Relaxed structures from a DFT study of atomic Al adsorbed on Al/Sc-terminated Al3Sc(111) precovered with 15.3 Al per nm²

They can include metastable forms and reference structures, such as a clean host or a free molecule. Learned potentials proposed many of the starting structures, and made any amorphous part.

A slab (Al116Sc28), relaxed in rev-vdW-DF2 with the first 56 atoms held:
144
Lattice="15.3199 0 0 -7.66 13.2674 0 0 0 25" pbc="T T F"
Sc 0 0 6
Al 7.66 0 6
Al 2.736 0.948 6
Al 10.396 0.948 6
Sc 5.471 1.895 6
Al 13.131 1.895 6
Al 0.547 2.843 6
Al 8.207 2.843 6
Al 3.283 3.791 6
Sc 10.943 3.791 6
Al -1.641 4.738 6
Al 6.019 4.738 6
Sc 1.094 5.686 6
Al 8.754 5.686 6
Al -3.83 6.634 6
Al 3.83 6.634 6
Al -1.094 7.581 6
Sc 6.566 7.581 6
Al 1.641 8.529 6
Al 9.301 8.529 6
Sc -3.283 9.477 6
Al 4.377 9.477 6
Al -0.547 10.424 6
Al 7.113 10.424 6
Al -5.471 11.372 6
Sc 2.189 11.372 6
Al -2.736 12.32 6
Al 4.924 12.32 6
Al 6.019 0.316 8.364
Al 13.678 0.316 8.364
Al 1.094 1.264 8.364
Sc 8.754 1.264 8.364
Al 3.83 2.211 8.364
Al 11.49 2.211 8.364
Sc -1.094 3.159 8.364
Al 6.566 3.159 8.364
Al 1.641 4.107 8.364
Al 9.301 4.107 8.364
Sc 4.377 5.054 8.364
Al 12.037 5.054 8.364
Al -0.547 6.002 8.364
Al 7.113 6.002 8.364
Al 2.189 6.95 8.364
Sc 9.848 6.95 8.364
Al -2.736 7.897 8.364
Al 4.924 7.897 8.364
Sc 0 8.845 8.364
Al 7.66 8.845 8.364
Al -4.924 9.793 8.364
Al 2.736 9.793 8.364
Al -2.189 10.74 8.364
Sc 5.471 10.74 8.364
Al 0.547 11.688 8.364
Al 8.207 11.688 8.364
Sc -4.377 12.636 8.364
Al 3.283 12.636 8.364
Al -0.55 1.591 10.739
Al 7.087 1.565 10.743
Al 9.887 2.533 10.741
Al 4.913 3.441 10.74
Al -0.016 4.41 10.741
Sc 7.664 4.421 10.663
Al 2.755 5.365 10.745
Al 10.427 5.352 10.74
Al 5.477 6.353 10.739
Al 0.546 7.273 10.723
Al 8.186 7.294 10.743
Al -4.387 8.2 10.743
Al -1.632 9.165 10.724
Al 1.097 10.103 10.722
Al 3.855 11.046 10.741
Al -3.83 11.08 10.739
Al 6.563 11.99 10.738
Al -6 12.952 10.738
Al 1.641 12.97 10.741
Al 4.388 0.648 10.79
Sc 12.045 0.622 10.767
Sc 2.182 2.528 10.767
Al 12.567 3.476 10.791
Sc -2.188 6.322 10.764
Sc 3.286 8.209 10.764
Al 6.031 9.148 10.794
Sc 8.764 10.116 10.768
Sc -1.088 12.007 10.763
Al 8.245 2.737 12.929
Al 5.912 4.763 12.918
Al 8.836 5.772 12.928
Sc 0.005 0.004 13.031
Sc 1.055 5.703 13.031
Sc -3.251 9.508 13.03
Sc 2.203 11.338 13.027
Al -1.082 7.593 13.137
Al 1.637 8.543 13.138
Al -0.549 10.414 13.134
Al 10.384 0.899 13.195
Al 2.744 0.955 13.194
Al 13.128 1.895 13.197
Al 0.534 2.838 13.186
Al 3.249 3.832 13.201
Al -1.654 4.753 13.188
Al 3.795 6.605 13.226
Al -3.833 6.681 13.231
Al 9.352 8.545 13.202
Al 4.375 9.462 13.19
Al 7.127 10.421 13.202
Al -5.462 11.395 13.182
Al -2.72 12.328 13.192
Al 4.946 12.305 13.177
Al 0.048 13.254 13.221
Sc 5.486 1.919 13.256
Sc 10.922 3.791 13.255
Sc 6.582 7.561 13.265
Al 7.653 4.425 14.865
Al 8.587 2.003 15.536
Al 5.08 4.846 15.505
Al 9.281 6.462 15.526
Al 1.484 0.599 15.612
Al 14.067 0.999 15.617
Al 2.36 5.247 15.604
Al -0.525 5.734 15.581
Al -4.326 8.629 15.603
Al 2.961 9.981 15.58
Al -2.471 10.871 15.58
Al 7.428 11.699 15.614
Al 1.947 12.698 15.596
Al 4.234 0.198 15.684
Al 11.315 1.578 15.722
Al 3.357 2.7 15.731
Al 13.033 3.599 15.682
Al 1.245 7.78 15.694
Al -1.59 8.315 15.68
Al 8.3 9.022 15.739
Al 5.694 9.512 15.681
Al 0.291 10.498 15.691
Al 0.548 3.19 15.929
Al -3.316 6.074 15.905
Al 4.066 7.387 15.9
Al -5.194 11.224 15.947
Al 4.638 12.155 15.936
Al -0.773 13.117 15.889
Al 5.975 2.364 16.497
Al 10.288 4.011 16.487
Al 6.702 6.923 16.495
Al 7.668 4.42 17.524

A slab (Al116Sc28), relaxed in rev-vdW-DF2 with the first 56 atoms held:
144
Lattice="15.3199 0 0 -7.66 13.2674 0 0 0 25" pbc="T T F"
Sc 0 0 6
Al 7.66 0 6
Al 2.736 0.948 6
Al 10.396 0.948 6
Sc 5.471 1.895 6
Al 13.131 1.895 6
Al 0.547 2.843 6
Al 8.207 2.843 6
Al 3.283 3.791 6
Sc 10.943 3.791 6
Al -1.641 4.738 6
Al 6.019 4.738 6
Sc 1.094 5.686 6
Al 8.754 5.686 6
Al -3.83 6.634 6
Al 3.83 6.634 6
Al -1.094 7.581 6
Sc 6.566 7.581 6
Al 1.641 8.529 6
Al 9.301 8.529 6
Sc -3.283 9.477 6
Al 4.377 9.477 6
Al -0.547 10.424 6
Al 7.113 10.424 6
Al -5.471 11.372 6
Sc 2.189 11.372 6
Al -2.736 12.32 6
Al 4.924 12.32 6
Al 6.019 0.316 8.364
Al 13.678 0.316 8.364
Al 1.094 1.264 8.364
Sc 8.754 1.264 8.364
Al 3.83 2.211 8.364
Al 11.49 2.211 8.364
Sc -1.094 3.159 8.364
Al 6.566 3.159 8.364
Al 1.641 4.107 8.364
Al 9.301 4.107 8.364
Sc 4.377 5.054 8.364
Al 12.037 5.054 8.364
Al -0.547 6.002 8.364
Al 7.113 6.002 8.364
Al 2.189 6.95 8.364
Sc 9.848 6.95 8.364
Al -2.736 7.897 8.364
Al 4.924 7.897 8.364
Sc 0 8.845 8.364
Al 7.66 8.845 8.364
Al -4.924 9.793 8.364
Al 2.736 9.793 8.364
Al -2.189 10.74 8.364
Sc 5.471 10.74 8.364
Al 0.547 11.688 8.364
Al 8.207 11.688 8.364
Sc -4.377 12.636 8.364
Al 3.283 12.636 8.364
Al -0.55 1.591 10.739
Al 7.086 1.565 10.742
Al 9.888 2.533 10.74
Al 4.913 3.442 10.74
Al -0.016 4.41 10.741
Sc 7.663 4.421 10.664
Al 2.754 5.365 10.745
Al 10.426 5.353 10.741
Al 5.477 6.353 10.739
Al 0.546 7.272 10.723
Al 8.186 7.294 10.744
Al -4.387 8.2 10.743
Al -1.632 9.165 10.724
Al 1.096 10.103 10.721
Al 3.855 11.046 10.74
Al -3.83 11.08 10.738
Al 6.563 11.991 10.738
Al -6 12.951 10.738
Al 1.64 12.971 10.742
Al 4.388 0.648 10.789
Sc 12.045 0.622 10.767
Sc 2.182 2.528 10.767
Al 12.567 3.476 10.791
Sc -2.188 6.322 10.763
Sc 3.286 8.209 10.765
Al 6.031 9.148 10.794
Sc 8.764 10.117 10.768
Sc -1.088 12.007 10.763
Al 8.247 2.734 12.927
Al 5.913 4.765 12.919
Al 8.834 5.771 12.93
Sc 0.006 0.004 13.032
Sc 1.054 5.704 13.032
Sc -3.252 9.508 13.028
Sc 2.203 11.337 13.025
Al -1.082 7.594 13.137
Al 1.635 8.543 13.138
Al -0.55 10.414 13.133
Al 10.384 0.897 13.197
Al 2.746 0.956 13.194
Al 13.129 1.895 13.197
Al 0.534 2.839 13.187
Al 3.249 3.832 13.2
Al -1.653 4.754 13.189
Al 3.795 6.604 13.226
Al -3.834 6.68 13.228
Al 9.352 8.545 13.2
Al 4.374 9.462 13.19
Al 7.127 10.421 13.203
Al -5.461 11.395 13.184
Al -2.72 12.328 13.191
Al 4.947 12.304 13.175
Al 0.048 13.252 13.223
Sc 5.488 1.921 13.256
Sc 10.923 3.79 13.254
Sc 6.581 7.562 13.266
Al 7.657 4.417 14.865
Al 8.593 1.995 15.532
Al 5.087 4.857 15.507
Al 9.272 6.464 15.53
Al 1.49 0.601 15.613
Al 14.073 1.001 15.617
Al 2.364 5.249 15.604
Al -0.526 5.731 15.583
Al -4.33 8.629 15.601
Al 2.958 9.98 15.577
Al -2.473 10.87 15.58
Al 7.431 11.702 15.614
Al 1.948 12.692 15.596
Al 4.239 0.2 15.682
Al 11.319 1.574 15.726
Al 3.367 2.705 15.729
Al 13.034 3.596 15.682
Al 1.24 7.778 15.693
Al -1.596 8.312 15.679
Al 8.298 9.027 15.736
Al 5.691 9.516 15.682
Al 0.288 10.494 15.693
Al 0.556 3.191 15.931
Al -3.323 6.07 15.898
Al 4.062 7.392 15.901
Al 4.64 12.154 15.931
Al -0.771 13.114 15.895
Al -5.192 11.226 15.952
Al 5.985 2.368 16.497
Al 10.287 4.008 16.486
Al 6.698 6.935 16.499
Al 7.674 4.431 17.521

A slab (Al116Sc28), relaxed in rev-vdW-DF2 with the first 56 atoms held:
144
Lattice="15.3199 0 0 -7.66 13.2674 0 0 0 25" pbc="T T F"
Sc 0 0 6
Al 7.66 0 6
Al 2.736 0.948 6
Al 10.396 0.948 6
Sc 5.471 1.895 6
Al 13.131 1.895 6
Al 0.547 2.843 6
Al 8.207 2.843 6
Al 3.283 3.791 6
Sc 10.943 3.791 6
Al -1.641 4.738 6
Al 6.019 4.738 6
Sc 1.094 5.686 6
Al 8.754 5.686 6
Al -3.83 6.634 6
Al 3.83 6.634 6
Al -1.094 7.581 6
Sc 6.566 7.581 6
Al 1.641 8.529 6
Al 9.301 8.529 6
Sc -3.283 9.477 6
Al 4.377 9.477 6
Al -0.547 10.424 6
Al 7.113 10.424 6
Al -5.471 11.372 6
Sc 2.189 11.372 6
Al -2.736 12.32 6
Al 4.924 12.32 6
Al 6.019 0.316 8.364
Al 13.678 0.316 8.364
Al 1.094 1.264 8.364
Sc 8.754 1.264 8.364
Al 3.83 2.211 8.364
Al 11.49 2.211 8.364
Sc -1.094 3.159 8.364
Al 6.566 3.159 8.364
Al 1.641 4.107 8.364
Al 9.301 4.107 8.364
Sc 4.377 5.054 8.364
Al 12.037 5.054 8.364
Al -0.547 6.002 8.364
Al 7.113 6.002 8.364
Al 2.189 6.95 8.364
Sc 9.848 6.95 8.364
Al -2.736 7.897 8.364
Al 4.924 7.897 8.364
Sc 0 8.845 8.364
Al 7.66 8.845 8.364
Al -4.924 9.793 8.364
Al 2.736 9.793 8.364
Al -2.189 10.74 8.364
Sc 5.471 10.74 8.364
Al 0.547 11.688 8.364
Al 8.207 11.688 8.364
Sc -4.377 12.636 8.364
Al 3.283 12.636 8.364
Sc 12.063 0.612 10.731
Al -0.545 1.581 10.702
Al 7.076 1.562 10.685
Sc 2.171 2.511 10.746
Al 9.893 2.537 10.666
Al 4.913 3.45 10.703
Al 12.585 3.482 10.748
Al -0.012 4.422 10.722
Al 2.75 5.363 10.742
Al 10.413 5.389 10.731
Al 5.475 6.356 10.683
Al 0.538 7.277 10.738
Al 8.217 7.288 10.732
Sc 3.263 8.227 10.746
Al 6.026 9.165 10.748
Al 1.083 10.097 10.728
Al 3.836 11.047 10.697
Al 6.578 11.996 10.727
Al -5.996 12.951 10.746
Al 1.638 12.97 10.75
Al 4.383 0.633 10.773
Sc -2.173 6.331 10.77
Al -4.365 8.225 10.828
Al -1.662 9.168 10.806
Sc 8.769 10.128 10.775
Al -3.819 11.052 10.811
Sc -1.099 11.987 10.764
Sc 7.67 4.423 10.934
Al 8.416 2.325 12.922
Sc -0.023 0.056 13.029
Al 5.537 4.875 12.965
Sc 1.077 5.662 13.035
Sc 2.254 11.335 13.008
Al 13.134 1.923 13.112
Sc 5.579 2.012 13.134
Al 0.502 2.852 13.117
Sc 10.865 3.746 13.063
Al 9.026 6.026 13.124
Sc 6.534 7.546 13.074
Al 4.413 9.486 13.126
Al 4.963 12.259 13.114
Al 10.549 0.859 13.169
Al 2.783 0.963 13.21
Al 3.165 3.752 13.153
Al -1.673 4.705 13.198
Al -3.708 6.593 13.214
Al 3.735 6.744 13.157
Al -1.044 7.565 13.244
Al 1.603 8.528 13.205
Al 9.25 8.654 13.223
Al -0.497 10.409 13.184
Al 7.122 10.453 13.233
Al -5.522 11.44 13.204
Al -2.745 12.406 13.2
Al 0.003 13.108 13.22
Sc -3.262 9.518 13.333
Al 7.598 4.268 14.262
Al -0.479 1.748 15.507
Al 1.298 3.915 15.535
Al 10.314 7.46 15.507
Al 3.764 10.735 15.526
Al 12.098 2.249 15.617
Al 9.42 2.695 15.649
Al 2.958 6.05 15.639
Al 4.786 8.144 15.557
Al 0.937 11.223 15.601
Al -4.366 11.898 15.643
Al 10.376 0.008 15.704
Al 4.861 0.807 15.674
Al 4.011 3.386 15.7
Al 11.246 4.885 15.743
Al 0.252 6.555 15.689
Al -0.782 9.102 15.663
Al -1.758 11.532 15.689
Al -7.085 12.34 15.706
Al 5.539 12.878 15.694
Al 5.767 5.619 15.781
Al -2.412 7.044 15.773
Al 7.596 7.734 15.832
Al 9.317 9.857 15.822
Al 7.586 0.532 15.858
Al 2.168 1.251 15.916
Al 6.52 10.24 15.945
Al -1.403 4.396 15.98
Al 2.012 8.671 15.988
Al 6.61 2.976 16.439
Al 8.623 5.303 16.494
Al -3.365 9.484 16.537

A slab (Al115Sc28), relaxed in rev-vdW-DF2 with the first 56 atoms held:
143
Lattice="15.3199 0 0 -7.66 13.2674 0 0 0 25" pbc="T T F"
Sc 0 0 6
Al 7.66 0 6
Al 2.736 0.948 6
Al 10.396 0.948 6
Sc 5.471 1.895 6
Al 13.131 1.895 6
Al 0.547 2.843 6
Al 8.207 2.843 6
Al 3.283 3.791 6
Sc 10.943 3.791 6
Al -1.641 4.738 6
Al 6.019 4.738 6
Sc 1.094 5.686 6
Al 8.754 5.686 6
Al -3.83 6.634 6
Al 3.83 6.634 6
Al -1.094 7.581 6
Sc 6.566 7.581 6
Al 1.641 8.529 6
Al 9.301 8.529 6
Sc -3.283 9.477 6
Al 4.377 9.477 6
Al -0.547 10.424 6
Al 7.113 10.424 6
Al -5.471 11.372 6
Sc 2.189 11.372 6
Al -2.736 12.32 6
Al 4.924 12.32 6
Al 6.019 0.316 8.364
Al 13.678 0.316 8.364
Al 1.094 1.264 8.364
Sc 8.754 1.264 8.364
Al 3.83 2.211 8.364
Al 11.49 2.211 8.364
Sc -1.094 3.159 8.364
Al 6.566 3.159 8.364
Al 1.641 4.107 8.364
Al 9.301 4.107 8.364
Sc 4.377 5.054 8.364
Al 12.037 5.054 8.364
Al -0.547 6.002 8.364
Al 7.113 6.002 8.364
Al 2.189 6.95 8.364
Sc 9.848 6.95 8.364
Al -2.736 7.897 8.364
Al 4.924 7.897 8.364
Sc 0 8.845 8.364
Al 7.66 8.845 8.364
Al -4.924 9.793 8.364
Al 2.736 9.793 8.364
Al -2.189 10.74 8.364
Sc 5.471 10.74 8.364
Al 0.547 11.688 8.364
Al 8.207 11.688 8.364
Sc -4.377 12.636 8.364
Al 3.283 12.636 8.364
Sc 12.031 0.596 10.749
Al 4.365 0.657 10.734
Al 7.112 1.58 10.745
Al 9.834 2.494 10.724
Sc 2.165 2.552 10.747
Al 12.571 3.448 10.737
Al 4.907 3.507 10.724
Al -0.037 4.404 10.718
Al 2.727 5.384 10.734
Al 10.401 5.368 10.745
Al 5.476 6.321 10.744
Al 0.539 7.278 10.722
Al 8.25 7.268 10.725
Al -4.353 8.215 10.73
Al -1.621 9.163 10.725
Al 6.051 9.162 10.732
Al 1.093 10.092 10.723
Sc 8.793 10.118 10.748
Al 3.869 11.029 10.719
Al -3.821 11.1 10.72
Al 1.637 12.935 10.733
Al -0.557 1.555 10.797
Sc 7.663 4.424 10.772
Sc -2.188 6.319 10.782
Sc 3.288 8.208 10.778
Sc -1.086 12.007 10.782
Al 6.596 12.008 10.796
Al -6.033 12.974 10.798
Sc 5.438 1.992 13.036
Sc 10.877 3.718 13.04
Sc 0.998 5.704 13.018
Sc 6.672 7.565 13.035
Sc -3.217 9.555 13.021
Sc 2.229 11.283 13.02
Al 10.358 0.854 13.123
Al 2.722 1.036 13.143
Al 3.218 3.875 13.127
Al -1.735 4.684 13.132
Al 9.408 8.546 13.125
Al 4.473 9.418 13.135
Al 7.197 10.394 13.138
Al -2.729 12.43 13.13
Al 13.065 1.847 13.153
Al 8.181 2.793 13.172
Al 0.465 2.873 13.185
Al 5.992 4.787 13.176
Al 8.811 5.691 13.179
Al -1.138 7.593 13.198
Al 1.659 8.485 13.191
Al -0.512 10.462 13.196
Al -5.403 11.43 13.204
Al 4.945 12.234 13.19
Sc 0.001 0.003 13.348
Al -3.812 6.635 13.285
Al 3.824 6.646 13.285
Al -0.006 13.258 13.295
Al 11.019 1.902 15.526
Al 3.797 2.77 15.531
Al -0.499 4.696 15.542
Al 8.178 8.572 15.536
Al 3.856 10.498 15.538
Al -3.344 11.348 15.531
Al 5.416 0.588 15.579
Al 6.423 3.386 15.573
Al 9.168 3.872 15.566
Al 12.103 4.383 15.594
Al 2.199 4.997 15.559
Al 7.378 6.005 15.57
Al 0.31 7.262 15.555
Al 5.474 8.29 15.574
Al -4.41 8.862 15.574
Al -1.518 9.367 15.557
Al 1.229 9.901 15.561
Al 2.23 12.664 15.571
Al 2.629 0.26 15.769
Al 8.064 1.329 15.825
Al 13.764 2.15 15.803
Al 4.772 5.619 15.819
Al 10.13 6.32 15.812
Al 6.593 10.858 15.758
Al 1.098 2.443 15.874
Al -2.432 6.912 15.905
Al 2.903 7.691 15.891
Al -6.07 11.072 15.93
Al -0.444 11.919 15.905
Al 4.993 12.993 15.894
Al -7.656 13.262 16.533

A slab (Al115Sc28), relaxed in rev-vdW-DF2 with the first 56 atoms held:
143
Lattice="15.3199 0 0 -7.66 13.2674 0 0 0 25" pbc="T T F"
Sc 0 0 6
Al 7.66 0 6
Al 2.736 0.948 6
Al 10.396 0.948 6
Sc 5.471 1.895 6
Al 13.131 1.895 6
Al 0.547 2.843 6
Al 8.207 2.843 6
Al 3.283 3.791 6
Sc 10.943 3.791 6
Al -1.641 4.738 6
Al 6.019 4.738 6
Sc 1.094 5.686 6
Al 8.754 5.686 6
Al -3.83 6.634 6
Al 3.83 6.634 6
Al -1.094 7.581 6
Sc 6.566 7.581 6
Al 1.641 8.529 6
Al 9.301 8.529 6
Sc -3.283 9.477 6
Al 4.377 9.477 6
Al -0.547 10.424 6
Al 7.113 10.424 6
Al -5.471 11.372 6
Sc 2.189 11.372 6
Al -2.736 12.32 6
Al 4.924 12.32 6
Al 6.019 0.316 8.364
Al 13.678 0.316 8.364
Al 1.094 1.264 8.364
Sc 8.754 1.264 8.364
Al 3.83 2.211 8.364
Al 11.49 2.211 8.364
Sc -1.094 3.159 8.364
Al 6.566 3.159 8.364
Al 1.641 4.107 8.364
Al 9.301 4.107 8.364
Sc 4.377 5.054 8.364
Al 12.037 5.054 8.364
Al -0.547 6.002 8.364
Al 7.113 6.002 8.364
Al 2.189 6.95 8.364
Sc 9.848 6.95 8.364
Al -2.736 7.897 8.364
Al 4.924 7.897 8.364
Sc 0 8.845 8.364
Al 7.66 8.845 8.364
Al -4.924 9.793 8.364
Al 2.736 9.793 8.364
Al -2.189 10.74 8.364
Sc 5.471 10.74 8.364
Al 0.547 11.688 8.364
Al 8.207 11.688 8.364
Sc -4.377 12.636 8.364
Al 3.283 12.636 8.364
Al 4.366 0.623 10.745
Al 7.114 1.578 10.706
Al 9.852 2.515 10.729
Al 4.917 3.484 10.731
Al 12.602 3.465 10.745
Al -0.003 4.408 10.743
Sc 7.664 4.423 10.74
Al 2.742 5.367 10.729
Al 10.4 5.374 10.704
Al 5.473 6.318 10.703
Al 0.55 7.271 10.715
Al 8.221 7.271 10.73
Al -4.381 8.211 10.727
Al -1.634 9.158 10.716
Al 6.021 9.178 10.743
Al 1.092 10.105 10.715
Al -3.835 11.07 10.744
Al 3.849 11.056 10.744
Al 1.645 12.959 10.729
Sc 12.047 0.626 10.787
Al -0.541 1.566 10.812
Sc 2.186 2.525 10.784
Sc -2.184 6.304 10.752
Sc 3.296 8.222 10.755
Sc 8.758 10.117 10.782
Sc -1.102 12.009 10.754
Al 6.581 12.015 10.81
Al -6.032 12.958 10.814
Sc 5.527 1.91 13.022
Sc 10.912 3.833 13.024
Sc 1.104 5.732 13.029
Sc 6.553 7.535 13.021
Sc -3.246 9.451 13.026
Sc 2.15 11.36 13.026
Al 7.678 0.009 13.118
Al 8.217 2.831 13.117
Al 6.007 4.744 13.116
Al 8.767 5.702 13.112
Al -3.839 6.647 13.113
Al 3.831 6.616 13.112
Al -1.096 7.592 13.115
Al 1.638 8.524 13.125
Al -0.537 10.423 13.118
Al 2.799 0.979 13.215
Al 10.406 0.963 13.225
Al 13.075 1.934 13.218
Al 0.547 2.91 13.22
Al 3.293 3.784 13.226
Al -1.63 4.739 13.225
Al 9.292 8.525 13.212
Al 4.377 9.486 13.237
Al 7.111 10.358 13.21
Al -5.406 11.349 13.224
Al -2.735 12.311 13.23
Al 4.874 12.284 13.221
Sc 0.004 0.003 13.309
Al 7.155 1.29 15.513
Al 10.645 5.556 15.514
Al 5.199 6.45 15.52
Al 2.462 6.834 15.523
Al -2.954 7.738 15.517
Al 0.523 11.98 15.52
Al -0.948 2.463 15.628
Al 8.965 3.436 15.645
Al 6.148 3.805 15.645
Al 7.88 6.062 15.64
Al -0.222 7.214 15.643
Al 6.018 11.228 15.622
Al -5.059 12.874 15.642
Al 12.719 0.409 15.729
Al 4.352 1.711 15.691
Al 1.657 2.059 15.705
Al 11.683 2.927 15.695
Al 0.709 4.628 15.707
Al 6.962 8.654 15.687
Al 1.547 9.466 15.657
Al -1.289 9.867 15.653
Al -4.002 10.363 15.693
Al 8.621 10.814 15.716
Al 3.324 11.567 15.691
Al 9.929 0.82 15.97
Al 3.4 4.27 15.975
Al -1.99 5.099 16.002
Al 9.662 8.204 15.961
Al 4.259 8.996 16.014
Al -2.232 12.464 15.998
Al 0.005 0.005 16.478

A slab (Al116Sc28), relaxed in rev-vdW-DF2 with the first 56 atoms held:
144
Lattice="15.3199 0 0 -7.66 13.2674 0 0 0 25" pbc="T T F"
Sc 0 0 6
Al 7.66 0 6
Al 2.736 0.948 6
Al 10.396 0.948 6
Sc 5.471 1.895 6
Al 13.131 1.895 6
Al 0.547 2.843 6
Al 8.207 2.843 6
Al 3.283 3.791 6
Sc 10.943 3.791 6
Al -1.641 4.738 6
Al 6.019 4.738 6
Sc 1.094 5.686 6
Al 8.754 5.686 6
Al -3.83 6.634 6
Al 3.83 6.634 6
Al -1.094 7.581 6
Sc 6.566 7.581 6
Al 1.641 8.529 6
Al 9.301 8.529 6
Sc -3.283 9.477 6
Al 4.377 9.477 6
Al -0.547 10.424 6
Al 7.113 10.424 6
Al -5.471 11.372 6
Sc 2.189 11.372 6
Al -2.736 12.32 6
Al 4.924 12.32 6
Al 6.019 0.316 8.364
Al 13.678 0.316 8.364
Al 1.094 1.264 8.364
Sc 8.754 1.264 8.364
Al 3.83 2.211 8.364
Al 11.49 2.211 8.364
Sc -1.094 3.159 8.364
Al 6.566 3.159 8.364
Al 1.641 4.107 8.364
Al 9.301 4.107 8.364
Sc 4.377 5.054 8.364
Al 12.037 5.054 8.364
Al -0.547 6.002 8.364
Al 7.113 6.002 8.364
Al 2.189 6.95 8.364
Sc 9.848 6.95 8.364
Al -2.736 7.897 8.364
Al 4.924 7.897 8.364
Sc 0 8.845 8.364
Al 7.66 8.845 8.364
Al -4.924 9.793 8.364
Al 2.736 9.793 8.364
Al -2.189 10.74 8.364
Sc 5.471 10.74 8.364
Al 0.547 11.688 8.364
Al 8.207 11.688 8.364
Sc -4.377 12.636 8.364
Al 3.283 12.636 8.364
Al 4.389 0.647 10.732
Sc 12.033 0.631 10.74
Al -0.53 1.593 10.709
Al 7.123 1.584 10.749
Sc 2.197 2.539 10.749
Al 4.917 3.503 10.745
Al 5.459 6.318 10.726
Al 8.222 7.252 10.723
Al -4.379 8.193 10.713
Al -1.622 9.143 10.728
Al 6.009 9.177 10.721
Sc 8.761 10.105 10.736
Al -3.822 11.072 10.715
Sc -1.084 12.004 10.743
Al 6.565 11.998 10.713
Al -5.991 12.956 10.704
Al 9.838 2.513 10.774
Al 12.596 3.467 10.755
Al 0.009 4.427 10.819
Sc 7.66 4.415 10.772
Al 10.395 5.346 10.769
Al 2.713 5.387 10.831
Sc -2.191 6.302 10.75
Al 0.545 7.255 10.818
Sc 3.277 8.224 10.756
Al 1.086 10.099 10.751
Al 3.818 11.061 10.752
Al 1.643 12.951 10.76
Al 13.215 1.837 13.024
Sc 6.573 7.61 12.988
Sc -3.308 9.478 12.979
Sc -7.575 13.242 12.981
Al 2.769 0.938 13.128
Sc 5.467 1.941 13.064
Al 5.979 4.799 13.127
Al 9.311 8.518 13.145
Al -0.594 10.404 13.116
Al 7.117 10.427 13.125
Al -5.43 11.377 13.125
Sc 2.157 11.392 13.136
Al 7.625 0.035 13.167
Al 10.4 0.91 13.197
Al 0.532 2.82 13.245
Sc 10.935 3.726 13.158
Al 3.298 3.823 13.225
Al -1.661 4.715 13.195
Al 8.758 5.713 13.192
Al 11.464 6.625 13.161
Al 3.835 6.681 13.197
Al -1.152 7.6 13.175
Al 1.596 8.581 13.207
Al 4.392 9.511 13.165
Al -2.749 12.329 13.158
Al 4.972 12.318 13.181
Al 8.185 2.841 13.331
Sc 1.07 5.716 13.417
Al 13.906 0.242 15.381
Al 12.779 2.904 15.391
Al 5.895 0.215 15.549
Al 1.253 1.026 15.53
Al 3.824 2.007 15.481
Al 7.054 6.132 15.464
Al -2.929 7.929 15.472
Al 5.02 8.007 15.484
Al 7.715 8.88 15.517
Al -4.917 9.808 15.499
Al -2.177 10.748 15.464
Al 8.322 11.61 15.472
Al 6.059 3.597 15.577
Al 1.746 3.692 15.645
Al 11.724 5.324 15.556
Al 0.468 10.037 15.636
Al 3.164 10.036 15.587
Al 3.718 12.619 15.636
Al 0.971 12.712 15.613
Al 9.107 4.372 15.655
Al 3.957 5.354 15.732
Al 2.337 7.55 15.68
Al 5.765 10.723 15.75
Al 10.343 1.924 15.755
Al -0.758 4.787 15.846
Al 9.689 7.102 15.826
Al -0.359 7.43 15.847
Al -4.344 12.5 15.76
Al 7.819 1.925 16.414
Al -0.551 2.28 17.118
Al 1.311 5.733 17.276
Al 12.381 1.156 17.458
